Simulation summary

Within DFT-r2SCAN, MgCd3O4 (Cmmm) is found to have a theoretical density of 7.24 g/cm³, an energy above the convex hull of competing phases of 61 meV/atom and a cohesive energy (E_coh) of 3.66 eV/atom.

CaMoS4 (C2/m) was studied in DFT-r2SCAN, where its theoretical density equals 2.59 g/cm³, its energy above the convex hull of competing phases equals 207 meV/atom and its cohesive energy (E_coh) equals 4.34 eV/atom.